Simulation summary

With DFT (r2SCAN), we obtain for Sc impurity at the (112̄1) symmetric tilt boundary with [11̄00] tilt axis in hexagonal close-packed Ru (substituting on the most compressed Ru site, one solute atom per 0.84 nm²) (remark: this method missed its lab check) a segregation energy ΔE_seg from a bulk Ru substitutional site (negative if bound) of -0.18 eV.